rhombohedral HfZn3Ga3 (R-3m) by PBEsol -> DOS near E_F (about ±0.2 eV) 0.292 states/eV per atom, Hill shear modulus 51.05 GPa, Young's modulus (Voigt–Reuss–Hill average) 128.5 GPa, elastic constant C11 189.4 GPa, elastic constant C12 57.84 GPa, elastic constant C13 38.45 GPa
cubic Mo6PtRh (Pm-3) by HSE03 (remark: doubtful) -> DOS near E_F (about ±0.2 eV) 0.797 states/eV per atom
tetragonal FePtSi2 (P4/mmm) by PBEsol -> DOS near E_F (about ±0.2 eV) 0.384 states/eV per atom, average electron speed at the Fermi level 6.174 10⁵ m/s, spin polarization P close to the Fermi level 8.08 %, Hill shear modulus 59.01 GPa, Young's modulus (Voigt–Reuss–Hill average) 161.8 GPa, elastic constant C11 262.4 GPa
tetragonal Hf2GaSb3 (P-4m2), under 1.5 GPa pressure by HISS -> DOS near E_F (about ±0.2 eV) 0.269 states/eV per atom
Ca2Ga3Ge (Cm) by HSE06 -> DOS near E_F (about ±0.2 eV) 0.304 states/eV per atom
hexagonal Y3LiAl3Ge2 (P-62m) by PBEsol -> DOS near E_F (about ±0.2 eV) 0.398 states/eV per atom
hexagonal Zn4Pt2GaSi (P-6m2) by PBEsol -> DOS near E_F (about ±0.2 eV) 0.165 states/eV per atom, Hill shear modulus 49.76 GPa, Young's modulus (Voigt–Reuss–Hill average) 133.8 GPa, elastic constant C11 246.6 GPa, elastic constant C12 160.0 GPa, elastic constant C13 55.76 GPa
tetragonal Zr4HfRu (P4/mmm) by PBEsol -> DOS near E_F (about ±0.2 eV) 1.019 states/eV per atom, Hill shear modulus 52.94 GPa, Young's modulus (Voigt–Reuss–Hill average) 138.4 GPa, elastic constant C11 218.1 GPa, elastic constant C12 71.92 GPa, elastic constant C13 90.08 GPa
tetragonal Co4Al3Ge (P4/mmm), -3% biaxial strain parallel to (001) by optB86b-vdW -> DOS near E_F (about ±0.2 eV) 0.557 states/eV per atom, spin polarization P close to the Fermi level 0.75 %, largest local magnetic moment (spin contribution) 0.338 Bohr magnetons
orthorhombic Ta3Rh5 (Cmmm), (001) biaxial strain, ε_∥ = +1.6%, ε_⊥ = 0 by PBEsol -> DOS near E_F (about ±0.2 eV) 0.823 states/eV per atom, E(ε) − E(0) 13.20 meV/atom, mean biaxial stress (tension positive) 8.522 GPa
trigonal HfZrSe3Te (P3m1) by r2SCAN+rVV10 -> DOS near E_F (about ±0.2 eV) 0.152 states/eV per atom
orthorhombic Nb3Al5 (Pmmm) by rev-vdW-DF2 -> DOS near E_F (about ±0.2 eV) 0.546 states/eV per atom
HfIrPdIn (F-43m) by HSE06 -> DOS near E_F (about ±0.2 eV) 0.467 states/eV per atom, average electron speed at the Fermi level 6.065 10⁵ m/s, Hill shear modulus 38.37 GPa, Young's modulus (Voigt–Reuss–Hill average) 107.6 GPa, elastic constant C11 197.5 GPa, elastic constant C12 177.4 GPa
rhombohedral Ba2Rh2Zn (R-3m), -2.4% biaxial strain parallel to (0001) by optB88-vdW -> DOS near E_F (about ±0.2 eV) 1.024 states/eV per atom
hexagonal SrPdSb (P-6m2) by LDA+SOC -> DOS near E_F (about ±0.2 eV) 0.533 states/eV per atom, average electron speed at the Fermi level 5.571 10⁵ m/s
monoclinic Zr2NbMo5 (C2/m) by HSE06 -> DOS near E_F (about ±0.2 eV) 0.734 states/eV per atom, Hill shear modulus 70.83 GPa, Young's modulus (Voigt–Reuss–Hill average) 190.5 GPa, Poisson's ratio ν_H in the Hill approximation 0.345, aggregate compressional wave velocity V_P 5.689 km s⁻¹, isotropic aggregate V_S 2.768 km s⁻¹
orthorhombic TiPt2 (Cmcm) by OFR2 -> DOS near E_F (about ±0.2 eV) 0.839 states/eV per atom
tetragonal HfTiNbIn (P4mm) by WC -> DOS near E_F (about ±0.2 eV) 0.984 states/eV per atom, average electron speed at the Fermi level 3.272 10⁵ m/s
CrB-type vanadium monoboride, -1.6% [010] uniaxial strain by PBEsol -> DOS near E_F (about ±0.2 eV) 0.293 states/eV per atom, average electron speed at the Fermi level 3.995 10⁵ m/s, E(ε) − E(0) 4.778 meV/atom, longitudinal stress in uniaxial tension (+) or compression (−) -10.94 GPa
tetragonal Ba2SrRuO6 (I4/m), -1.5% biaxial strain parallel to (001) by r2SCAN+D3(BJ) (remark: not the ground state) -> DOS near E_F (about ±0.2 eV) 0.404 states/eV per atom, spin polarization P close to the Fermi level 99.99 %, largest local magnetic moment (spin contribution) 1.180 Bohr magnetons
Ga2NAs (R3m), at 3 GPa by LDA -> DOS near E_F (about ±0.2 eV) 0.131 states/eV per atom
HfZr2 (P6/mmm) by LDA (VWN) -> DOS near E_F (about ±0.2 eV) 0.812 states/eV per atom, average electron speed at the Fermi level 3.548 10⁵ m/s
A15 Nb3Ge (Pm-3n), +3% uniaxial strain along [001], other dimensions held by OFR2 -> DOS near E_F (about ±0.2 eV) 1.233 states/eV per atom, longitudinal stress in uniaxial tension (+) or compression (−) 7.177 GPa
cubic IrPtCuAl (F-43m) by HSEsol -> DOS near E_F (about ±0.2 eV) 0.249 states/eV per atom, average electron speed at the Fermi level 8.922 10⁵ m/s